Simulation summary

## Ca4Au2N (I4/mmm)
r2SCAN results
V/N: 24.1 Å3/atom

## Sc4InAl (P-6m2)
r2SCAN results
V/N: 22.2 Å3/atom

## Ag2MgNiF6 (Fm-3m)
r2SCAN+U results
V/N: 12.2 Å3/atom

## C9H15NO2 (P1)
r2SCAN+rVV10 results
V/N: 8.2 Å3/atom

## Rh8Pt2Sn (C2/m)
r2SCAN results
V/N: 14.5 Å3/atom

## MgZn3Te4 (I-42m)
r2SCAN+rVV10 results
V/N: 29.4 Å3/atom

## TlAgInCl6 (C2)
r2SCAN+rVV10 results
V/N: 28.5 Å3/atom

## Cr(Se2O5)(SeO4) (Cc)
r2SCAN results
V/N: 14.7 Å3/atom

## SrAu4Sn (F-43m)
r2SCAN results
V/N: 21.5 Å3/atom

## SrAuSn2 (Cmcm)
r2SCAN results
V/N: 27.6 Å3/atom

## Ca2YGa6 (P6/mmm)
r2SCAN results
V/N: 22.1 Å3/atom

## Y4MgRu2Zn (R-3m)
r2SCAN results
V/N: 21.6 Å3/atom

## Fr3Sb5O9 (P31m)
r2SCAN+rVV10 results
V/N: 25.7 Å3/atom

## Ca2(OH)2BrCl (P3m1)
r2SCAN results
V/N: 16.6 Å3/atom

## AgGa6Al (P-1)
r2SCAN results
V/N: 18.7 Å3/atom

## La2Mg3Ag9 (C222)
r2SCAN results
V/N: 20.6 Å3/atom